DFT results

Crystal, Space group, Case, Method, Remark, Result, experiment
Mg6 O8 Ti1, "Fm3̄m, #225", -, hybrid DFT (HSE06), -, "κ_ph at 300 K along the most thermally conductive direction, from the BTE at the HSE06 level 11.57 W m⁻¹ K⁻¹; Δκ_L/κ_L from natural to isotopically pure composition (HSE06, 300 K) 2.2 %", -
C2 S2 Si3, "P4̄m2, #115", temperature: 300, HSE06+D3, -, "κ_ph at 300 K along the most thermally conductive direction, from the BTE at the HSE06 level 175.36 W m⁻¹ K⁻¹; average isotopically pure lattice thermal conductivity at 300 K (BTE, HSE06) 130.32 W m⁻¹ K⁻¹; 4ph share of the total scattering rate of heat-carrying phonons at 300 K (HSE06 phonon BTE) 5.0 %; phonon MFP at 50% of cumulative κ_L at 300 K from the HSE06 Boltzmann transport equation 207.8 nm; HSE06 lattice thermal conductivity in the a direction at 300 K from the phonon BTE 175.36 W m⁻¹ K⁻¹; HSE06-BTE κ_l ∥ b at 300 K 175.36 W m⁻¹ K⁻¹", -
Cl2 Mn1, "Fd3̄m, #227", temperature: 300, hybrid DFT (HSE06), without scattering by spins, "κ_ph at 300 K along the most thermally conductive direction, from the BTE at the HSE06 level 2.19 W m⁻¹ K⁻¹; average isotopically pure lattice thermal conductivity at 300 K (BTE, HSE06) 2.20 W m⁻¹ K⁻¹; HSE06 lattice thermal conductivity in the a direction at 300 K from the phonon BTE 2.19 W m⁻¹ K⁻¹; HSE06-BTE κ_l ∥ b at 300 K 2.19 W m⁻¹ K⁻¹; BTE-predicted c-direction phonon thermal conductivity κ_ph at 300 K in HSE06 2.19 W m⁻¹ K⁻¹", -
P2 Sr1 Zn2, "P3̄m1, #164", temperature: 300, hybrid DFT (HSE06), -, "κ_ph at 300 K along the most thermally conductive direction, from the BTE at the HSE06 level 8.50 W m⁻¹ K⁻¹; average isotopically pure lattice thermal conductivity at 300 K (BTE, HSE06) 8.11 W m⁻¹ K⁻¹; 4ph share of the total scattering rate of heat-carrying phonons at 300 K (HSE06 phonon BTE) 9.7 %; phonon MFP at 50% of cumulative κ_L at 300 K from the HSE06 Boltzmann transport equation 50.1 nm; HSE06 lattice thermal conductivity in the a direction at 300 K from the phonon BTE 8.50 W m⁻¹ K⁻¹; HSE06-BTE κ_l ∥ b at 300 K 8.50 W m⁻¹ K⁻¹", -
Mg1 O8 Sb2 Ti1, "Cmm2, #35", "temperature: 300, grain: 20", hybrid DFT (HSE06), -, "κ_ph at 300 K along the most thermally conductive direction, from the BTE at the HSE06 level 23.54 W m⁻¹ K⁻¹; average isotopically pure lattice thermal conductivity at 300 K (BTE, HSE06) 19.44 W m⁻¹ K⁻¹; 4ph share of the total scattering rate of heat-carrying phonons at 300 K (HSE06 phonon BTE) 3.7 %; phonon MFP at 50% of cumulative κ_L at 300 K from the HSE06 Boltzmann transport equation 75.7 nm; HSE06 lattice thermal conductivity in the a direction at 300 K from the phonon BTE 15.68 W m⁻¹ K⁻¹; HSE06-BTE κ_l ∥ b at 300 K 23.54 W m⁻¹ K⁻¹", -
Ni1 O2, "Fd3̄m, #227", temperature: 300, hybrid DFT (HSE06), -, "κ_ph at 300 K along the most thermally conductive direction, from the BTE at the HSE06 level 100.43 W m⁻¹ K⁻¹; average isotopically pure lattice thermal conductivity at 300 K (BTE, HSE06) 110.95 W m⁻¹ K⁻¹; 4ph share of the total scattering rate of heat-carrying phonons at 300 K (HSE06 phonon BTE) 1.6 %; phonon MFP at 50% of cumulative κ_L at 300 K from the HSE06 Boltzmann transport equation 193.3 nm; HSE06 lattice thermal conductivity in the a direction at 300 K from the phonon BTE 100.43 W m⁻¹ K⁻¹; HSE06-BTE κ_l ∥ b at 300 K 100.43 W m⁻¹ K⁻¹", -
Ir2 O6 Sn1 Sr1, "C2/m, #12", temperature: 300, hybrid DFT (HSE06), -, "κ_ph at 300 K along the most thermally conductive direction, from the BTE at the HSE06 level 18.08 W m⁻¹ K⁻¹; average isotopically pure lattice thermal conductivity at 300 K (BTE, HSE06) 12.48 W m⁻¹ K⁻¹; 4ph share of the total scattering rate of heat-carrying phonons at 300 K (HSE06 phonon BTE) 9.4 %; phonon MFP at 50% of cumulative κ_L at 300 K from the HSE06 Boltzmann transport equation 30.1 nm; HSE06 lattice thermal conductivity in the a direction at 300 K from the phonon BTE 18.07 W m⁻¹ K⁻¹; HSE06-BTE κ_l ∥ b at 300 K 15.74 W m⁻¹ K⁻¹", -
Hf1 O4 Sn1, "C2/c, #15", -, hybrid DFT (HSE06), -, "κ_ph at 300 K along the most thermally conductive direction, from the BTE at the HSE06 level 6.82 W m⁻¹ K⁻¹", -
Mn4 O8 Rb1, "Cm, #8", temperature: 300, hybrid DFT (HSE06), without scattering by spins, "κ_ph at 300 K along the most thermally conductive direction, from the BTE at the HSE06 level 24.21 W m⁻¹ K⁻¹; average isotopically pure lattice thermal conductivity at 300 K (BTE, HSE06) 10.97 W m⁻¹ K⁻¹; HSE06 lattice thermal conductivity in the a direction at 300 K from the phonon BTE 3.35 W m⁻¹ K⁻¹; HSE06-BTE κ_l ∥ b at 300 K 24.21 W m⁻¹ K⁻¹; BTE-predicted c-direction phonon thermal conductivity κ_ph at 300 K in HSE06 5.19 W m⁻¹ K⁻¹", -
Hf2 K2 N3 O2 Y1, "R3̄m, #166", temperature: 300, hybrid DFT (HSE06), -, "κ_ph at 300 K along the most thermally conductive direction, from the BTE at the HSE06 level 13.70 W m⁻¹ K⁻¹; average isotopically pure lattice thermal conductivity at 300 K (BTE, HSE06) 10.10 W m⁻¹ K⁻¹; 4ph share of the total scattering rate of heat-carrying phonons at 300 K (HSE06 phonon BTE) 11.3 %; phonon MFP at 50% of cumulative κ_L at 300 K from the HSE06 Boltzmann transport equation 17.4 nm; HSE06 lattice thermal conductivity in the a direction at 300 K from the phonon BTE 13.70 W m⁻¹ K⁻¹; HSE06-BTE κ_l ∥ b at 300 K 13.70 W m⁻¹ K⁻¹", -
wurtzite BP, -, -, hybrid DFT (HSE06), -, "κ_ph at 300 K along the most thermally conductive direction, from the BTE at the HSE06 level 504.61 W m⁻¹ K⁻¹", -
CaNiCo2O6, Cm, temperature: 300, hybrid DFT (HSE06), -, "κ_ph at 300 K along the most thermally conductive direction, from the BTE at the HSE06 level 56.28 W m⁻¹ K⁻¹; average isotopically pure lattice thermal conductivity at 300 K (BTE, HSE06) 40.87 W m⁻¹ K⁻¹; 4ph share of the total scattering rate of heat-carrying phonons at 300 K (HSE06 phonon BTE) 5.0 %; phonon MFP at 50% of cumulative κ_L at 300 K from the HSE06 Boltzmann transport equation 54.7 nm; HSE06 lattice thermal conductivity in the a direction at 300 K from the phonon BTE 56.28 W m⁻¹ K⁻¹; HSE06-BTE κ_l ∥ b at 300 K 51.89 W m⁻¹ K⁻¹", -
Ga5 In1 N6, "Pmn2₁, #31", -, hybrid DFT (HSE06), -, "κ_ph at 300 K along the most thermally conductive direction, from the BTE at the HSE06 level 98.07 W m⁻¹ K⁻¹", -
cubic AlN, "F4̄3m, #216", temperature: 300, hybrid DFT (HSE06), -, "κ_ph at 300 K along the most thermally conductive direction, from the BTE at the HSE06 level 313.58 W m⁻¹ K⁻¹; average isotopically pure lattice thermal conductivity at 300 K (BTE, HSE06) 313.91 W m⁻¹ K⁻¹; 4ph share of the total scattering rate of heat-carrying phonons at 300 K (HSE06 phonon BTE) 2.0 %; phonon MFP at 50% of cumulative κ_L at 300 K from the HSE06 Boltzmann transport equation 168.1 nm; HSE06 lattice thermal conductivity in the a direction at 300 K from the phonon BTE 313.58 W m⁻¹ K⁻¹; HSE06-BTE κ_l ∥ b at 300 K 313.58 W m⁻¹ K⁻¹", "AlN (2H, P63mc): thermal conductivity = 2.85 W/(cm K)"
O8 Tl1 V3, "P2₁/m, #11", temperature: 300, hybrid DFT (HSE06), -, "κ_ph at 300 K along the most thermally conductive direction, from the BTE at the HSE06 level 1.40 W m⁻¹ K⁻¹; average isotopically pure lattice thermal conductivity at 300 K (BTE, HSE06) 0.96 W m⁻¹ K⁻¹; 4ph share of the total scattering rate of heat-carrying phonons at 300 K (HSE06 phonon BTE) 13.4 %; phonon MFP at 50% of cumulative κ_L at 300 K from the HSE06 Boltzmann transport equation 1.4 nm; HSE06 lattice thermal conductivity in the a direction at 300 K from the phonon BTE 1.12 W m⁻¹ K⁻¹; HSE06-BTE κ_l ∥ b at 300 K 1.40 W m⁻¹ K⁻¹", -
ordered MgTe₀.₈S₀.₂, "I4̄m2, #119", temperature: 300, hybrid DFT (HSE06), -, "κ_ph at 300 K along the most thermally conductive direction, from the BTE at the HSE06 level 9.12 W m⁻¹ K⁻¹; average isotopically pure lattice thermal conductivity at 300 K (BTE, HSE06) 8.45 W m⁻¹ K⁻¹; 4ph share of the total scattering rate of heat-carrying phonons at 300 K (HSE06 phonon BTE) 14.8 %; phonon MFP at 50% of cumulative κ_L at 300 K from the HSE06 Boltzmann transport equation 89.2 nm; HSE06 lattice thermal conductivity in the a direction at 300 K from the phonon BTE 9.12 W m⁻¹ K⁻¹; HSE06-BTE κ_l ∥ b at 300 K 9.12 W m⁻¹ K⁻¹", -